RPBE on r2SCAN geometries gives chromium on a nickel site at an antiphase domain boundary lying on (112) in intermetallic NiAl (#221) (fault vector 1/2[11-1]) (remark: not checked against measurements) a ΔE_seg (site adjacent to the fault plane, nearest position, negative = segregation favored) of -0.405 eV.
RPBE on r2SCAN geometries gives substitutional V solute on the Nb site at a coherent (112) twin boundary in Nb (#229) (after shear displacement parallel to the boundary plane, starting from the ideal structure) (remark: not checked against measurements; the reference site may not be converged; this method finds another magnetic state) a ΔE_seg (site adjacent to the fault plane, nearest position, negative = segregation favored) of -0.036 eV.
HSE06 on r2SCAN geometries (VASP) predicts that Tl on Si's site at the single Shockley stacking fault (3,1) on (0001) in SiC (P63mc) (4H polytype, Zhdanov numbers counted towards the Si face, charge -1) (remark: not checked against measurements; uncertain by about 0.005 eV from the potential step across the fault) has a segregation energy (on the site nearest the fault plane, negative if bound, from the bulk's hexagonal site, from the side of the polar fault on which the guest's energy is lower) of 0.016 eV and a segregation energy (on the lowest site near the fault, negative if bound, from the bulk's hexagonal site, from the side of the polar fault on which the guest's energy is lower) of -0.073 eV.
HSE06 on r2SCAN geometries gives In on Cd's site at the coherent twin boundary on (111) in CdTe (F-43m) (a rotation twin, charge +1) (remark: not checked against measurements) a dopant segregation energy at the site closest to the fault plane, taken from the side of the polar fault with the lower dopant energy, negative values meaning segregation is favored of 0.007 eV and a minimum segregation energy over sites near the planar fault, for the side of the polar fault on which the defect has the lower energy, negative if bound to the fault of 0.000 eV.
DFT (r2SCAN) gives Ir on Ru's site at the coherent twin boundary on (10-11) in Ru (P63/mmc) (remark: not checked against measurements) a segregation energy at the smaller site in the fault plane (negative = bound) of 0.004 eV and a minimum segregation energy among sites near the fault, negative if attractive of -0.005 eV.
PBEsol on r2SCAN geometries predicts that Ni_Rh at the unstable stacking fault along the 1/6[11-2] slip path on (111) in Rh (#225) (remark: not checked against measurements; this method finds another magnetic state) has a ΔE_seg (site adjacent to the fault plane, nearest position, negative = segregation favored) of -0.093 eV.
BEEF-vdW on rescaled rev-vdW-DF2 geometries gives the Mg_Co defect 3.0 Å beneath the Co/Si-terminated (100) surface of CoSi (remark: the same calculation in rev-vdW-DF2 missed its lab check on pure metals) an energy of the impurity at this site relative to the same kind of site 4.3 Å deep (negative means more stable here) of -0.37 eV.
DFT (r2SCAN) predicts that Al_Ta at the unstable stacking fault along the 1/2[1-11] slip path on (110) in Ta (#229) (remark: not checked against measurements) has a ΔE_seg (site adjacent to the fault plane, nearest position, negative = segregation favored) of -0.106 eV and a change in fault energy per 1% of sites, estimated for a dilute random solid solution of -1.3 mJ/m².
RPBE on r2SCAN geometries predicts that Ti on Au's site at the top of the slip by 1/6[11-2] on (111) in Au (Fm-3m) (remark: not checked against measurements) has a ΔE_seg (site adjacent to the fault plane, nearest position, negative = segregation favored) of 0.097 eV and a minimum segregation energy among sites near the fault, negative if attractive of 0.007 eV.
RPBE on rescaled rev-vdW-DF2 geometries predicts that substitutional B at the Ti site 2.8 Å below the Si/Ti-terminated C54-TiSi2(131) surface (boron atom shifts off its nominal site on relaxing, crystal axes a < b < c) (remark: the same calculation in rev-vdW-DF2 missed its lab check on pure metals; a host atom moved far off its site; metastable, as the impurity lies lower away from the site; reference state: metastable, as the impurity lies lower away from the site) has an energy of the impurity at this site relative to the same kind of site 4.6 Å deep (negative means more stable here) of -0.61 eV.
RPBE on rescaled rev-vdW-DF2 geometries predicts that substitutional Ta at a site 2.2 Å below the Ti(0001) surface (remark: the same calculation in rev-vdW-DF2 missed its lab check on pure metals; magnetic, but relaxed without spin; reference state: magnetic, but relaxed without spin) has an energy of the impurity at this site relative to the same kind of site 4.5 Å deep (negative means more stable here) of -0.02 eV.
DFT (r2SCAN) predicts that Sn on Mo's site at the top of the slip by 1/2[1-11] on (110) in Mo (Im-3m) (remark: not checked against measurements) has a ΔE_seg (site adjacent to the fault plane, nearest position, negative = segregation favored) of -0.713 eV and a change in fault energy per 1% of sites, estimated for a dilute random solid solution of -27.0 mJ/m².
DFT (r2SCAN) predicts that iron on a cadmium site at an I2-type (0001) stacking fault in cadmium sulfide (CdS) (#186) (charge state +1) (remark: not checked against measurements) has a dopant segregation energy at the site closest to the fault plane, taken from the side of the polar fault with the lower dopant energy, negative values meaning segregation is favored of 0.040 eV and a minimum segregation energy over sites near the planar fault, for the side of the polar fault on which the defect has the lower energy, negative if bound to the fault of 0.010 eV.
HSE06 on r2SCAN geometries (VASP) predicts that substitutional As on the Si site at the I3 (T2) (0001) stacking fault in Si (#194) (charge state +1) (remark: not checked against measurements) has a ΔE_seg (site adjacent to the fault plane, nearest position, negative = segregation favored) of -0.021 eV.
PBEsol on r2SCAN geometries gives Au_W at the (112) CTB in W (#229) (remark: not checked against measurements) a ΔE_seg (site adjacent to the fault plane, nearest position, negative = segregation favored) of -0.462 eV and a minimum segregation energy among sites near the fault, negative if attractive of -0.726 eV.
DFT (r2SCAN) predicts that substitutional Cd on the Ga site at the (10-10) IDB* in gallium nitride (GaN) (#186) (charge state -1) (remark: not checked against measurements) has a ΔE_seg (site adjacent to the fault plane, nearest position, negative = segregation favored) of -0.061 eV.
PBEsol on r2SCAN geometries gives Al on Ir's site at the intrinsic stacking fault on (111) in Ir (Fm-3m) (remark: not checked against measurements) a ΔE_seg (site adjacent to the fault plane, nearest position, negative = segregation favored) of -0.299 eV.
RPBE on r2SCAN geometries predicts that Nb_Cu at the (111) CTB in Cu (#225) (remark: not checked against measurements) has a ΔE_seg (site adjacent to the fault plane, nearest position, negative = segregation favored) of 0.047 eV and a minimum segregation energy among sites near the fault, negative if attractive of -0.004 eV.
BEEF-vdW on rescaled rev-vdW-DF2 geometries gives a single B-for-Ta substitution 1.2 Å under the terminating Si plane of TaSi2(10-12) (relaxed B position: off-site) (remark: the same calculation in rev-vdW-DF2 missed its lab check on pure metals; metastable, as the impurity lies over 1 eV lower away from the site; reference state: metastable, as the impurity lies lower away from the site) an energy of the impurity at this site relative to the same kind of site 4.2 Å deep (negative means more stable here) of -1.40 eV.
DFT (r2SCAN) predicts that Pd_Al at the (111) SISF in intermetallic Al3Sc (#221) (fault vector 1/3[-1-12]) (remark: not checked against measurements; the reference site may not be converged) has a ΔE_seg (site adjacent to the fault plane, nearest position, negative = segregation favored) of -0.193 eV and a change in fault energy per 1% of sites, estimated for a dilute random solid solution of -7.5 mJ/m².
PBEsol on r2SCAN geometries predicts that cadmium on an indium site at an antiphase domain boundary lying on (110) in indium phosphide (InP) (#216) (with an in-plane translation away from the ideal structure, q = -1) (remark: not checked against measurements; the reference site may not be converged) has a ΔE_seg (site adjacent to the fault plane, nearest position, negative = segregation favored) of 0.114 eV and a minimum segregation energy among sites near the fault, negative if attractive of -0.070 eV.
HSE06 on r2SCAN geometries gives S on N's site at the prismatic stacking fault on (11-20) in AlN (P63mc) (with a shift of 1/2[1-101], charge +1) (remark: not checked against measurements) a ΔE_seg (site adjacent to the fault plane, nearest position, negative = segregation favored) of -0.409 eV.
HSE06 on r2SCAN geometries gives interstitial sodium at a prismatic stacking fault lying in the (11-20) plane of zinc oxide (ZnO) (#186) (R = 1/2[1-101], q = +1) (remark: not checked against measurements) a minimum segregation energy over the fault sites (E_seg < 0 when bound) of -1.607 eV.
HSE06 on r2SCAN geometries predicts that Cl on Te's site at the intrinsic stacking fault on (111) in ZnTe (F-43m) (charge +1) (remark: not checked against measurements) has a dopant segregation energy at the site closest to the fault plane, taken from the side of the polar fault with the lower dopant energy, negative values meaning segregation is favored of -0.006 eV.